Calculated properties

At the PBEsol level, trigonal MoN3Nb2 (P-3m1) shows a volume of 10.3 A^3/atom.